Relaxed structures from a DFT study of an ordered alloy with S on 1 of 16 Ru sites in Ru (P63/mmc); neutral Ru15S cell of symmetry Pm, in tension along [0001]

They can include metastable forms, forms that only their symmetry keeps from distorting, and reference structures, such as a clean host or a free molecule. Many lattices were held, and may come from another functional.

The crystal with its guest (Ru15S), relaxed in r2SCAN with the lattice free:
{"group": "Pm", "cell": {"a": 5.411, "b": 8.551, "c": 5.424, "beta": 119.72}, "sites": [["Ru", "1a", 0.1753, 0, 0.849], ["Ru", "1a", 0.638, 0, 0.8004], ["Ru", "1a", 0.6893, 0, 0.3493], ["Ru", "1b", 0.1732, 0.5, 0.8468], ["Ru", "1b", 0.1743, 0.5, 0.3424], ["Ru", "1b", 0.6725, 0.5, 0.8401], ["Ru", "1b", 0.675, 0.5, 0.3412], ["Ru", "2c", 0.3394, 0.2557, 0.6736], ["Ru", "2c", 0.3498, 0.2522, 0.1864], ["Ru", "2c", 0.841, 0.2546, 0.6725], ["Ru", "2c", 0.8445, 0.2507, 0.1716], ["S", "1a", 0.0529, 0, 0.2089]]}

The crystal with its guest (Ru15S), relaxed in r2SCAN with its tensile strain held at 1% and its other strains free:
{"group": "Pm", "cell": {"a": 5.4, "b": 8.636, "c": 5.409, "beta": 119.75}, "sites": [["Ru", "1a", 0.175, 0, 0.8524], ["Ru", "1a", 0.6361, 0, 0.799], ["Ru", "1a", 0.6883, 0, 0.3483], ["Ru", "1b", 0.1728, 0.5, 0.8453], ["Ru", "1b", 0.175, 0.5, 0.3423], ["Ru", "1b", 0.6732, 0.5, 0.8397], ["Ru", "1b", 0.6766, 0.5, 0.3419], ["Ru", "2c", 0.3404, 0.2565, 0.6741], ["Ru", "2c", 0.3503, 0.2542, 0.1848], ["Ru", "2c", 0.8413, 0.2545, 0.6725], ["Ru", "2c", 0.8449, 0.2512, 0.1716], ["S", "1a", 0.0492, 0, 0.2116]]}

The crystal with its guest (Ru15S), relaxed in r2SCAN with its tensile strain held at 2.5% and its other strains free:
{"group": "Pm", "cell": {"a": 5.385, "b": 8.765, "c": 5.39, "beta": 119.8}, "sites": [["Ru", "1a", 0.1745, 0, 0.8561], ["Ru", "1a", 0.6334, 0, 0.797], ["Ru", "1a", 0.6868, 0, 0.3471], ["Ru", "1b", 0.1726, 0.5, 0.8437], ["Ru", "1b", 0.1758, 0.5, 0.3421], ["Ru", "1b", 0.674, 0.5, 0.8394], ["Ru", "1b", 0.6782, 0.5, 0.3426], ["Ru", "2c", 0.3417, 0.2578, 0.6746], ["Ru", "2c", 0.3509, 0.2567, 0.183], ["Ru", "2c", 0.8417, 0.2544, 0.6724], ["Ru", "2c", 0.8455, 0.2517, 0.1718], ["S", "1a", 0.0451, 0, 0.2148]]}

The crystal with its guest (Ru15S), relaxed in r2SCAN with its tensile strain held at 5% and its other strains free:
{"group": "Pm", "cell": {"a": 5.364, "b": 8.978, "c": 5.364, "beta": 119.94}, "sites": [["Ru", "1a", 0.1738, 0, 0.8621], ["Ru", "1a", 0.6275, 0, 0.7925], ["Ru", "1a", 0.6842, 0, 0.3457], ["Ru", "1b", 0.173, 0.5, 0.8419], ["Ru", "1b", 0.1768, 0.5, 0.3415], ["Ru", "1b", 0.6758, 0.5, 0.8395], ["Ru", "1b", 0.6803, 0.5, 0.3433], ["Ru", "2c", 0.3438, 0.2609, 0.6754], ["Ru", "2c", 0.3513, 0.2612, 0.1799], ["Ru", "2c", 0.8427, 0.2546, 0.6727], ["Ru", "2c", 0.8466, 0.252, 0.1724], ["S", "1a", 0.0396, 0, 0.219]]}

The crystal with its guest (Ru15S), relaxed in r2SCAN with its tensile strain held at 7.5% and its other strains free:
{"group": "Pm", "cell": {"a": 5.335, "b": 9.192, "c": 5.344, "beta": 119.9}, "sites": [["Ru", "1a", 0.1327, 0, 0.3056], ["Ru", "1a", 0.2139, 0, 0.8332], ["Ru", "1a", 0.6546, 0, 0.3367], ["Ru", "1b", 0.1589, 0.5, 0.3324], ["Ru", "1b", 0.1595, 0.5, 0.8379], ["Ru", "1b", 0.6567, 0.5, 0.3387], ["Ru", "1b", 0.6594, 0.5, 0.8365], ["Ru", "2c", 0.3237, 0.2655, 0.6692], ["Ru", "2c", 0.3266, 0.2547, 0.1707], ["Ru", "2c", 0.8223, 0.2664, 0.174], ["Ru", "2c", 0.8269, 0.2514, 0.6748], ["S", "1a", 0.7792, 0, 0.8154]]}

The crystal with its guest (Ru15S), relaxed in r2SCAN with its tensile strain held at 10% and its other strains free:
{"group": "Pm", "cell": {"a": 5.285, "b": 9.406, "c": 5.31, "beta": 119.58}, "sites": [["Ru", "1a", 0.1292, 0, 0.2976], ["Ru", "1a", 0.2163, 0, 0.8277], ["Ru", "1a", 0.657, 0, 0.3352], ["Ru", "1b", 0.1599, 0.5, 0.8404], ["Ru", "1b", 0.1608, 0.5, 0.3326], ["Ru", "1b", 0.6565, 0.5, 0.3408], ["Ru", "1b", 0.6621, 0.5, 0.837], ["Ru", "2c", 0.3235, 0.2729, 0.6725], ["Ru", "2c", 0.328, 0.2453, 0.1709], ["Ru", "2c", 0.8227, 0.2742, 0.1762], ["Ru", "2c", 0.8291, 0.2419, 0.6765], ["S", "1a", 0.7655, 0, 0.81]]}

The crystal with its guest (Ru15S), relaxed in r2SCAN with its tensile strain held at 8.75% and its other strains free:
{"group": "Pm", "cell": {"a": 5.314, "b": 9.299, "c": 5.329, "beta": 119.78}, "sites": [["Ru", "1a", 0.1308, 0, 0.3018], ["Ru", "1a", 0.216, 0, 0.8311], ["Ru", "1a", 0.6552, 0, 0.3355], ["Ru", "1b", 0.1595, 0.5, 0.8389], ["Ru", "1b", 0.1597, 0.5, 0.3325], ["Ru", "1b", 0.6567, 0.5, 0.3399], ["Ru", "1b", 0.6604, 0.5, 0.8367], ["Ru", "2c", 0.3235, 0.2689, 0.6704], ["Ru", "2c", 0.327, 0.2519, 0.171], ["Ru", "2c", 0.8224, 0.27, 0.1749], ["Ru", "2c", 0.8275, 0.2481, 0.6758], ["S", "1a", 0.7746, 0, 0.813]]}

The crystal with its guest (Ru15S), relaxed in r2SCAN with its tensile strain held at 12.5% and its other strains free:
{"group": "Pm", "cell": {"a": 5.205, "b": 9.62, "c": 5.234, "beta": 118.65}, "sites": [["Ru", "1a", 0.0923, 0, 0.2341], ["Ru", "1a", 0.2414, 0, 0.7985], ["Ru", "1a", 0.6625, 0, 0.3433], ["Ru", "1b", 0.1644, 0.5, 0.8466], ["Ru", "1b", 0.1721, 0.5, 0.3383], ["Ru", "1b", 0.6683, 0.5, 0.3561], ["Ru", "1b", 0.6778, 0.5, 0.8523], ["Ru", "2c", 0.3319, 0.2816, 0.6827], ["Ru", "2c", 0.3322, 0.2315, 0.1697], ["Ru", "2c", 0.8294, 0.2303, 0.6861], ["Ru", "2c", 0.8351, 0.2809, 0.1911], ["S", "1a", 0.6776, 0, 0.7853]]}

The crystal with its guest (Ru15S), relaxed in r2SCAN with its tensile strain held at 9.38% and its other strains free:
{"group": "Pm", "cell": {"a": 5.301, "b": 9.353, "c": 5.32, "beta": 119.69}, "sites": [["Ru", "1a", 0.1297, 0, 0.2996], ["Ru", "1a", 0.2166, 0, 0.8297], ["Ru", "1a", 0.6556, 0, 0.3348], ["Ru", "1b", 0.1594, 0.5, 0.8395], ["Ru", "1b", 0.1603, 0.5, 0.3326], ["Ru", "1b", 0.6569, 0.5, 0.3406], ["Ru", "1b", 0.6613, 0.5, 0.8369], ["Ru", "2c", 0.3235, 0.2709, 0.6711], ["Ru", "2c", 0.3273, 0.2496, 0.1711], ["Ru", "2c", 0.8227, 0.272, 0.1756], ["Ru", "2c", 0.8279, 0.2455, 0.6763], ["S", "1a", 0.771, 0, 0.8115]]}

The crystal with its guest (Ru15S), relaxed in PBEsol with the lattice free:
{"group": "Pm", "cell": {"a": 5.383, "b": 8.516, "c": 5.393, "beta": 119.77}, "sites": [["Ru", "1a", 0.1749, 0, 0.8477], ["Ru", "1a", 0.6416, 0, 0.8038], ["Ru", "1a", 0.6889, 0, 0.3479], ["Ru", "1b", 0.1727, 0.5, 0.8454], ["Ru", "1b", 0.1735, 0.5, 0.3416], ["Ru", "1b", 0.6721, 0.5, 0.8394], ["Ru", "1b", 0.6743, 0.5, 0.3409], ["Ru", "2c", 0.3389, 0.255, 0.6733], ["Ru", "2c", 0.3473, 0.2514, 0.1841], ["Ru", "2c", 0.8408, 0.2538, 0.6728], ["Ru", "2c", 0.8428, 0.2505, 0.171], ["S", "1a", 0.0622, 0, 0.2175]]}

The crystal with its guest (Ru15S), relaxed in PBEsol with its tensile strain held at 1% and its other strains free:
{"group": "Pm", "cell": {"a": 5.373, "b": 8.601, "c": 5.379, "beta": 119.8}, "sites": [["Ru", "1a", 0.1747, 0, 0.8513], ["Ru", "1a", 0.6396, 0, 0.8021], ["Ru", "1a", 0.6881, 0, 0.347], ["Ru", "1b", 0.1723, 0.5, 0.8441], ["Ru", "1b", 0.1741, 0.5, 0.3414], ["Ru", "1b", 0.6726, 0.5, 0.8391], ["Ru", "1b", 0.6758, 0.5, 0.3415], ["Ru", "2c", 0.3398, 0.2557, 0.6736], ["Ru", "2c", 0.3481, 0.2532, 0.1827], ["Ru", "2c", 0.8411, 0.2537, 0.6726], ["Ru", "2c", 0.8434, 0.2508, 0.171], ["S", "1a", 0.0581, 0, 0.2201]]}

The crystal with its guest (Ru15S), relaxed in PBEsol with its tensile strain held at 2.5% and its other strains free:
{"group": "Pm", "cell": {"a": 5.358, "b": 8.729, "c": 5.36, "beta": 119.84}, "sites": [["Ru", "1a", 0.1743, 0, 0.8552], ["Ru", "1a", 0.6369, 0, 0.8], ["Ru", "1a", 0.6866, 0, 0.346], ["Ru", "1b", 0.1722, 0.5, 0.8427], ["Ru", "1b", 0.1749, 0.5, 0.3411], ["Ru", "1b", 0.6734, 0.5, 0.8388], ["Ru", "1b", 0.6772, 0.5, 0.3419], ["Ru", "2c", 0.341, 0.2569, 0.674], ["Ru", "2c", 0.3488, 0.2556, 0.1811], ["Ru", "2c", 0.8415, 0.2537, 0.6724], ["Ru", "2c", 0.844, 0.2511, 0.1711], ["S", "1a", 0.0539, 0, 0.2232]]}

The crystal with its guest (Ru15S), relaxed in PBEsol with its tensile strain held at 5% and its other strains free:
{"group": "Pm", "cell": {"a": 5.336, "b": 8.942, "c": 5.337, "beta": 119.97}, "sites": [["Ru", "1a", 0.3405, 0, 0.1759], ["Ru", "1a", 0.3424, 0, 0.6793], ["Ru", "1a", 0.8389, 0, 0.6752], ["Ru", "1a", 0.8409, 0, 0.1725], ["Ru", "1b", 0.3448, 0.5, 0.6843], ["Ru", "1b", 0.7957, 0.5, 0.6308], ["Ru", "1b", 0.8614, 0.5, 0.1734], ["Ru", "2c", 0.1717, 0.2487, 0.8451], ["Ru", "2c", 0.1781, 0.24, 0.3495], ["Ru", "2c", 0.6726, 0.2462, 0.8423], ["Ru", "2c", 0.6748, 0.24, 0.3431], ["S", "1b", 0.2273, 0.5, 0.0484]]}

The crystal with its guest (Ru15S), relaxed in PBEsol with its tensile strain held at 7.5% and its other strains free:
{"group": "Pm", "cell": {"a": 5.306, "b": 9.154, "c": 5.317, "beta": 119.91}, "sites": [["Ru", "1a", 0.1333, 0, 0.3056], ["Ru", "1a", 0.2106, 0, 0.8331], ["Ru", "1a", 0.6553, 0, 0.338], ["Ru", "1b", 0.16, 0.5, 0.3327], ["Ru", "1b", 0.1603, 0.5, 0.8378], ["Ru", "1b", 0.6576, 0.5, 0.3386], ["Ru", "1b", 0.6603, 0.5, 0.8366], ["Ru", "2c", 0.3244, 0.2644, 0.669], ["Ru", "2c", 0.327, 0.2537, 0.1703], ["Ru", "2c", 0.8239, 0.2649, 0.1741], ["Ru", "2c", 0.8277, 0.2503, 0.6742], ["S", "1a", 0.7704, 0, 0.8159]]}

The crystal with its guest (Ru15S), relaxed in PBEsol with its tensile strain held at 10% and its other strains free:
{"group": "Pm", "cell": {"a": 5.258, "b": 9.367, "c": 5.284, "beta": 119.6}, "sites": [["Ru", "1a", 0.1285, 0, 0.2957], ["Ru", "1a", 0.2163, 0, 0.8278], ["Ru", "1a", 0.6573, 0, 0.3365], ["Ru", "1b", 0.1604, 0.5, 0.84], ["Ru", "1b", 0.1617, 0.5, 0.3334], ["Ru", "1b", 0.6581, 0.5, 0.3412], ["Ru", "1b", 0.6627, 0.5, 0.8377], ["Ru", "2c", 0.3242, 0.2713, 0.6718], ["Ru", "2c", 0.328, 0.2464, 0.1708], ["Ru", "2c", 0.8246, 0.2722, 0.1767], ["Ru", "2c", 0.8291, 0.2416, 0.6763], ["S", "1a", 0.7568, 0, 0.8102]]}

The crystal with its guest (Ru15S), relaxed in PBEsol with its tensile strain held at 8.75% and its other strains free:
{"group": "Pm", "cell": {"a": 5.282, "b": 9.261, "c": 5.301, "beta": 119.76}, "sites": [["Ru", "1a", 0.1305, 0, 0.3007], ["Ru", "1a", 0.2143, 0, 0.8308], ["Ru", "1a", 0.6559, 0, 0.337], ["Ru", "1b", 0.1601, 0.5, 0.8387], ["Ru", "1b", 0.1607, 0.5, 0.333], ["Ru", "1b", 0.6581, 0.5, 0.34], ["Ru", "1b", 0.6614, 0.5, 0.8372], ["Ru", "2c", 0.3242, 0.2678, 0.6701], ["Ru", "2c", 0.3274, 0.2505, 0.1705], ["Ru", "2c", 0.8243, 0.2683, 0.1753], ["Ru", "2c", 0.8281, 0.2465, 0.6755], ["S", "1a", 0.7647, 0, 0.8135]]}

The crystal with its guest (Ru15S), relaxed in PBEsol with its tensile strain held at 12.5% and its other strains free:
{"group": "Pm", "cell": {"a": 5.19, "b": 9.58, "c": 5.215, "beta": 118.86}, "sites": [["Ru", "1a", 0.0951, 0, 0.2361], ["Ru", "1a", 0.2389, 0, 0.8], ["Ru", "1a", 0.6627, 0, 0.3431], ["Ru", "1b", 0.1657, 0.5, 0.8475], ["Ru", "1b", 0.1709, 0.5, 0.3395], ["Ru", "1b", 0.6675, 0.5, 0.3541], ["Ru", "1b", 0.676, 0.5, 0.8504], ["Ru", "2c", 0.3318, 0.28, 0.6817], ["Ru", "2c", 0.3332, 0.234, 0.1717], ["Ru", "2c", 0.8306, 0.2308, 0.6856], ["Ru", "2c", 0.835, 0.2792, 0.1897], ["S", "1a", 0.6757, 0, 0.7857]]}

The crystal with its guest (Ru15S), relaxed in PBEsol with its tensile strain held at 11.25% and its other strains free:
{"group": "Pm", "cell": {"a": 5.212, "b": 9.474, "c": 5.238, "beta": 119.16}, "sites": [["Ru", "1a", 0.0997, 0, 0.2411], ["Ru", "1a", 0.2417, 0, 0.8037], ["Ru", "1a", 0.6639, 0, 0.3433], ["Ru", "1b", 0.1651, 0.5, 0.8476], ["Ru", "1b", 0.1681, 0.5, 0.3394], ["Ru", "1b", 0.6655, 0.5, 0.353], ["Ru", "1b", 0.6732, 0.5, 0.8489], ["Ru", "2c", 0.3308, 0.2777, 0.68], ["Ru", "2c", 0.3328, 0.2385, 0.1717], ["Ru", "2c", 0.8316, 0.2331, 0.6852], ["Ru", "2c", 0.8328, 0.277, 0.188], ["S", "1a", 0.6805, 0, 0.7866]]}

The crystal with its guest (Ru15S), relaxed in PBEsol with its tensile strain held at 10.63% and its other strains free:
{"group": "Pm", "cell": {"a": 5.225, "b": 9.421, "c": 5.25, "beta": 119.31}, "sites": [["Ru", "1a", 0.101, 0, 0.2418], ["Ru", "1a", 0.2437, 0, 0.8044], ["Ru", "1a", 0.6648, 0, 0.3449], ["Ru", "1b", 0.1651, 0.5, 0.8473], ["Ru", "1b", 0.1674, 0.5, 0.3392], ["Ru", "1b", 0.6654, 0.5, 0.353], ["Ru", "1b", 0.6722, 0.5, 0.8485], ["Ru", "2c", 0.3303, 0.2764, 0.679], ["Ru", "2c", 0.3328, 0.2418, 0.172], ["Ru", "2c", 0.8316, 0.2354, 0.6854], ["Ru", "2c", 0.8322, 0.2757, 0.1875], ["S", "1a", 0.6803, 0, 0.7866]]}

The crystal with its guest (Ru15S), relaxed in PBEsol with its tensile strain held at 10.32% and its other strains free:
{"group": "Pm", "cell": {"a": 5.231, "b": 9.395, "c": 5.256, "beta": 119.38}, "sites": [["Ru", "1a", 0.1029, 0, 0.2439], ["Ru", "1a", 0.2446, 0, 0.8057], ["Ru", "1a", 0.6651, 0, 0.3454], ["Ru", "1b", 0.1649, 0.5, 0.8471], ["Ru", "1b", 0.1666, 0.5, 0.3388], ["Ru", "1b", 0.665, 0.5, 0.3526], ["Ru", "1b", 0.6713, 0.5, 0.8479], ["Ru", "2c", 0.3298, 0.2757, 0.6783], ["Ru", "2c", 0.3326, 0.243, 0.1721], ["Ru", "2c", 0.8315, 0.275, 0.1868], ["Ru", "2c", 0.8318, 0.2362, 0.6851], ["S", "1a", 0.682, 0, 0.7877]]}

The crystal with its guest (Ru15S), relaxed in PBEsol with its tensile strain held at 10% and its other strains free:
{"group": "Pm", "cell": {"a": 5.238, "b": 9.367, "c": 5.26, "beta": 119.46}, "sites": [["Ru", "1a", 0.0987, 0, 0.2371], ["Ru", "1a", 0.2441, 0, 0.8048], ["Ru", "1a", 0.6634, 0, 0.3418], ["Ru", "1b", 0.1654, 0.5, 0.847], ["Ru", "1b", 0.1664, 0.5, 0.3396], ["Ru", "1b", 0.6665, 0.5, 0.354], ["Ru", "1b", 0.6729, 0.5, 0.8493], ["Ru", "2c", 0.3308, 0.2748, 0.679], ["Ru", "2c", 0.3327, 0.2479, 0.1744], ["Ru", "2c", 0.8325, 0.2735, 0.1881], ["Ru", "2c", 0.8331, 0.2343, 0.687], ["S", "1a", 0.6782, 0, 0.7832]]}

The crystal with its guest (Ru15S), relaxed in PBEsol with its tensile strain held at 9.69% and its other strains free:
{"group": "Pm", "cell": {"a": 5.259, "b": 9.341, "c": 5.288, "beta": 119.61}, "sites": [["Ru", "1a", 0.1264, 0, 0.2924], ["Ru", "1a", 0.2195, 0, 0.8278], ["Ru", "1a", 0.6574, 0, 0.3371], ["Ru", "1b", 0.1605, 0.5, 0.8399], ["Ru", "1b", 0.1618, 0.5, 0.3337], ["Ru", "1b", 0.6589, 0.5, 0.3421], ["Ru", "1b", 0.6631, 0.5, 0.8385], ["Ru", "2c", 0.3245, 0.2707, 0.6716], ["Ru", "2c", 0.3279, 0.2483, 0.1707], ["Ru", "2c", 0.8251, 0.2712, 0.1771], ["Ru", "2c", 0.8289, 0.2425, 0.6769], ["S", "1a", 0.7531, 0, 0.8093]]}

The crystal with its guest (Ru15S), relaxed in PBEsol with its tensile strain held at 9.38% and its other strains free:
{"group": "Pm", "cell": {"a": 5.271, "b": 9.315, "c": 5.295, "beta": 119.71}, "sites": [["Ru", "1a", 0.1295, 0, 0.298], ["Ru", "1a", 0.2157, 0, 0.8294], ["Ru", "1a", 0.6564, 0, 0.3366], ["Ru", "1b", 0.1602, 0.5, 0.8393], ["Ru", "1b", 0.1611, 0.5, 0.3333], ["Ru", "1b", 0.6582, 0.5, 0.3407], ["Ru", "1b", 0.662, 0.5, 0.8375], ["Ru", "2c", 0.3241, 0.2694, 0.6709], ["Ru", "2c", 0.3276, 0.2496, 0.1707], ["Ru", "2c", 0.8245, 0.2701, 0.176], ["Ru", "2c", 0.8285, 0.2443, 0.676], ["S", "1a", 0.7612, 0, 0.8118]]}

The crystal with its guest (Ru15S), relaxed in RPBE with the lattice free:
{"group": "Pm", "cell": {"a": 5.473, "b": 8.656, "c": 5.482, "beta": 119.73}, "sites": [["Ru", "1a", 0.175, 0, 0.8501], ["Ru", "1a", 0.6394, 0, 0.8019], ["Ru", "1a", 0.6875, 0, 0.3484], ["Ru", "1b", 0.1728, 0.5, 0.8455], ["Ru", "1b", 0.1744, 0.5, 0.3421], ["Ru", "1b", 0.6729, 0.5, 0.8399], ["Ru", "1b", 0.6757, 0.5, 0.3414], ["Ru", "2c", 0.3397, 0.2556, 0.6737], ["Ru", "2c", 0.3496, 0.2529, 0.1849], ["Ru", "2c", 0.841, 0.2542, 0.6724], ["Ru", "2c", 0.8443, 0.2506, 0.1715], ["S", "1a", 0.0529, 0, 0.2121]]}

The crystal with its guest (Ru15S), relaxed in RPBE with its tensile strain held at 1% and its other strains free:
{"group": "Pm", "cell": {"a": 5.462, "b": 8.742, "c": 5.468, "beta": 119.76}, "sites": [["Ru", "1a", 0.1747, 0, 0.8532], ["Ru", "1a", 0.6377, 0, 0.8006], ["Ru", "1a", 0.6866, 0, 0.3475], ["Ru", "1b", 0.1726, 0.5, 0.8443], ["Ru", "1b", 0.175, 0.5, 0.3419], ["Ru", "1b", 0.6735, 0.5, 0.8396], ["Ru", "1b", 0.677, 0.5, 0.342], ["Ru", "2c", 0.3406, 0.2564, 0.674], ["Ru", "2c", 0.3501, 0.2547, 0.1835], ["Ru", "2c", 0.8412, 0.2541, 0.6723], ["Ru", "2c", 0.8447, 0.251, 0.1714], ["S", "1a", 0.0494, 0, 0.2148]]}

The crystal with its guest (Ru15S), relaxed in RPBE with its tensile strain held at 2.5% and its other strains free:
{"group": "Pm", "cell": {"a": 5.447, "b": 8.872, "c": 5.45, "beta": 119.81}, "sites": [["Ru", "1a", 0.1743, 0, 0.8567], ["Ru", "1a", 0.6351, 0, 0.7987], ["Ru", "1a", 0.6856, 0, 0.3464], ["Ru", "1b", 0.1724, 0.5, 0.8429], ["Ru", "1b", 0.1757, 0.5, 0.3417], ["Ru", "1b", 0.6744, 0.5, 0.8393], ["Ru", "1b", 0.6785, 0.5, 0.3427], ["Ru", "2c", 0.342, 0.2578, 0.6747], ["Ru", "2c", 0.3505, 0.2571, 0.1817], ["Ru", "2c", 0.8416, 0.254, 0.6723], ["Ru", "2c", 0.8451, 0.2515, 0.1715], ["S", "1a", 0.0455, 0, 0.2176]]}

The crystal with its guest (Ru15S), relaxed in RPBE with its tensile strain held at 5% and its other strains free:
{"group": "Pm", "cell": {"a": 5.426, "b": 9.088, "c": 5.427, "beta": 119.93}, "sites": [["Ru", "1a", 0.1738, 0, 0.8613], ["Ru", "1a", 0.6299, 0, 0.7948], ["Ru", "1a", 0.6839, 0, 0.3454], ["Ru", "1b", 0.1726, 0.5, 0.8416], ["Ru", "1b", 0.1765, 0.5, 0.3413], ["Ru", "1b", 0.6761, 0.5, 0.8396], ["Ru", "1b", 0.68, 0.5, 0.3432], ["Ru", "2c", 0.3438, 0.2611, 0.6756], ["Ru", "2c", 0.3507, 0.2611, 0.1791], ["Ru", "2c", 0.8425, 0.2541, 0.6726], ["Ru", "2c", 0.8458, 0.2518, 0.172], ["S", "1a", 0.0413, 0, 0.2204]]}

The crystal with its guest (Ru15S), relaxed in RPBE with its tensile strain held at 7.5% and its other strains free:
{"group": "Pm", "cell": {"a": 5.399, "b": 9.305, "c": 5.406, "beta": 119.92}, "sites": [["Ru", "1a", 0.1332, 0, 0.3064], ["Ru", "1a", 0.2109, 0, 0.8336], ["Ru", "1a", 0.6548, 0, 0.3367], ["Ru", "1b", 0.1593, 0.5, 0.3323], ["Ru", "1b", 0.1596, 0.5, 0.838], ["Ru", "1b", 0.6569, 0.5, 0.3387], ["Ru", "1b", 0.6597, 0.5, 0.8364], ["Ru", "2c", 0.3238, 0.2657, 0.6691], ["Ru", "2c", 0.3268, 0.2542, 0.1706], ["Ru", "2c", 0.823, 0.2664, 0.1741], ["Ru", "2c", 0.8274, 0.251, 0.6745], ["S", "1a", 0.7774, 0, 0.8151]]}

The crystal with its guest (Ru15S), relaxed in RPBE with its tensile strain held at 8.75% and its other strains free:
{"group": "Pm", "cell": {"a": 5.378, "b": 9.413, "c": 5.391, "beta": 119.79}, "sites": [["Ru", "1a", 0.1314, 0, 0.3031], ["Ru", "1a", 0.2127, 0, 0.8315], ["Ru", "1a", 0.6552, 0, 0.3359], ["Ru", "1b", 0.1595, 0.5, 0.8389], ["Ru", "1b", 0.16, 0.5, 0.3325], ["Ru", "1b", 0.6569, 0.5, 0.3396], ["Ru", "1b", 0.6607, 0.5, 0.8367], ["Ru", "2c", 0.3235, 0.2689, 0.6702], ["Ru", "2c", 0.3271, 0.251, 0.1707], ["Ru", "2c", 0.8233, 0.2697, 0.175], ["Ru", "2c", 0.8279, 0.2477, 0.6751], ["S", "1a", 0.7736, 0, 0.8133]]}

The crystal with its guest (Ru15S), relaxed in RPBE with its tensile strain held at 12.5% and its other strains free:
{"group": "Pm", "cell": {"a": 5.269, "b": 9.738, "c": 5.292, "beta": 118.71}, "sites": [["Ru", "1a", 0.0906, 0, 0.2312], ["Ru", "1a", 0.2416, 0, 0.7985], ["Ru", "1a", 0.6626, 0, 0.3419], ["Ru", "1b", 0.1656, 0.5, 0.8478], ["Ru", "1b", 0.17, 0.5, 0.3395], ["Ru", "1b", 0.666, 0.5, 0.3553], ["Ru", "1b", 0.6779, 0.5, 0.8532], ["Ru", "2c", 0.3322, 0.2812, 0.6825], ["Ru", "2c", 0.3329, 0.2325, 0.1706], ["Ru", "2c", 0.8312, 0.2295, 0.687], ["Ru", "2c", 0.8356, 0.2804, 0.1918], ["S", "1a", 0.6758, 0, 0.7824]]}

The crystal with its guest (Ru15S), relaxed in RPBE with its tensile strain held at 11.25% and its other strains free:
{"group": "Pm", "cell": {"a": 5.313, "b": 9.629, "c": 5.345, "beta": 119.23}, "sites": [["Ru", "1a", 0.1231, 0, 0.2892], ["Ru", "1a", 0.2173, 0, 0.8243], ["Ru", "1a", 0.6579, 0, 0.3352], ["Ru", "1b", 0.1604, 0.5, 0.8405], ["Ru", "1b", 0.1636, 0.5, 0.3323], ["Ru", "1b", 0.6583, 0.5, 0.3422], ["Ru", "1b", 0.6654, 0.5, 0.8389], ["Ru", "2c", 0.3246, 0.2765, 0.6745], ["Ru", "2c", 0.328, 0.2373, 0.1703], ["Ru", "2c", 0.8256, 0.2772, 0.1787], ["Ru", "2c", 0.8283, 0.238, 0.6786], ["S", "1a", 0.7547, 0, 0.8068]]}

The crystal with its guest (Ru15S), relaxed in RPBE with its tensile strain held at 10.63% and its other strains free:
{"group": "Pm", "cell": {"a": 5.334, "b": 9.576, "c": 5.36, "beta": 119.43}, "sites": [["Ru", "1a", 0.127, 0, 0.2956], ["Ru", "1a", 0.2149, 0, 0.827], ["Ru", "1a", 0.6566, 0, 0.334], ["Ru", "1b", 0.1596, 0.5, 0.8405], ["Ru", "1b", 0.1619, 0.5, 0.3326], ["Ru", "1b", 0.6573, 0.5, 0.3414], ["Ru", "1b", 0.6635, 0.5, 0.8379], ["Ru", "2c", 0.3239, 0.2745, 0.6729], ["Ru", "2c", 0.3277, 0.2416, 0.1704], ["Ru", "2c", 0.8247, 0.2754, 0.1774], ["Ru", "2c", 0.8288, 0.2397, 0.6771], ["S", "1a", 0.7626, 0, 0.8091]]}

The crystal with its guest (Ru15S), relaxed in RPBE with its tensile strain held at 10% and its other strains free:
{"group": "Pm", "cell": {"a": 5.354, "b": 9.521, "c": 5.373, "beta": 119.62}, "sites": [["Ru", "1a", 0.1296, 0, 0.2995], ["Ru", "1a", 0.2136, 0, 0.829], ["Ru", "1a", 0.6561, 0, 0.3346], ["Ru", "1b", 0.1593, 0.5, 0.8398], ["Ru", "1b", 0.1611, 0.5, 0.3327], ["Ru", "1b", 0.6571, 0.5, 0.3407], ["Ru", "1b", 0.6622, 0.5, 0.8371], ["Ru", "2c", 0.3236, 0.2725, 0.6717], ["Ru", "2c", 0.3274, 0.2464, 0.1707], ["Ru", "2c", 0.8237, 0.2734, 0.1762], ["Ru", "2c", 0.8286, 0.2431, 0.6762], ["S", "1a", 0.7682, 0, 0.8107]]}
